Computed values

Co [Fm-3m], -1% uniaxial strain along [001] by DFT (PBEsol) → theoretical density 9.391 g cm⁻³, average distance from each atom to its closest neighbor 2.446 Å, minimum distance from Co to its nearest neighbors 2.446 Å, first-shell Co bond distance (max.) 2.463 Å, average strain perpendicular to the loading direction 0.381 % [experimental value: unstrained Co (fcc, Fm-3m): density = 8.8 g/cm³ (298 K)]